With HISS, we obtain for N on Ge's site near the interface of GeO2 on Ge(001) (4.0 Å into the Ge from interface 1) (remark: one site in one model; shallow levels aren't counted) an energetically favored charge state with E$_F$ at the VBM of germanium of 0.00 e and a stable charge q with the Fermi energy at the bottom of the Ge conduction band of -1 e.

With r²SCAN, we obtain for a near-interface Ge vacancy in SiO$_2$/Ge(001) (4.9 Å into Ge from interface 1, 4-fold Ge-coordinated site) (remark: one site in one model; shallow levels aren't counted) an energetically favored charge state with E$_F$ at the VBM of germanium of -1 e and a stable charge q with the Fermi energy at the bottom of the Ge conduction band of -2 e.